First-principles data

crystal  system  theory  remark  distance from H to the nearest host atom [Å]  coordination number of H
one hydrogen atom introduced into the amorphous Ti₃₅Si₂₂N₄₃ structure  average over structural models, each at its lowest-energy site  r2SCAN meta-GGA  a learned potential made the glass  1.85  2.7
one hydrogen atom introduced into the amorphous Ti₄₂Si₈N₅₀ structure  average over structural models, each at its lowest-energy site  r2SCAN meta-GGA  a learned potential made the glass  1.82  3
one hydrogen atom introduced into the amorphous Ru₅₀Ta₅₀ structure  average over structural models, each at its lowest-energy site  r2SCAN meta-GGA  a learned potential made the glass  1.95  4